Computed values

* CsAgMnTe2 in Cmme: r2SCAN+rVV10 shifted to the HSE06 gap photon energy hν at the 1 per micron onset of direct absorption 2.86 eV, calculated onset–gap separation (E_onset − E_gap) 0.28 eV, photon energy hν at the 10 per micron onset of direct absorption 3.11 eV, direct-transition absorption coefficient α(589 nm) 0.00 per μm, ideal solar cell efficiency for a 0.5 μm thick absorber with direct absorption only 5.8 %
* Mn2Co4Zn3 in P-3m1: r2SCAN closest Co–Co contact distance 2.43 angstrom, Co–Zn nearest-neighbor distance 2.44 angstrom, Mn–Co nearest-neighbor distance 2.44 angstrom
* RbH2BrF8 in C2/m: r2SCAN energy above hull (E_hull) 39 meV per atom, cohesive energy 2.72 eV atom⁻¹, mass per unit volume 2.87 g/cm3
* Ti4FeIr in P4/mmm: r2SCAN magnitude of the spin contribution to the iron magnetic moment in the presence of SOC 0.87 μ_B, net spin magnetic moment including spin–orbit interaction 0.27 μB per formula unit